Computed values

Co2Ni2InSb [P-6m2], (11-20) surface, thickness t = 4.2 Å by HSE06 (remark: not the ground state) => N(E) within ~0.2 eV of EF 0.244 states/eV per atom, spin polarization near the Fermi level 35.84 %, highest spin moment of any atom 2.139 μB
LaPtInGa2 [P4/nmm] by r2SCAN => N(E) within ~0.2 eV of EF 0.407 states/eV per atom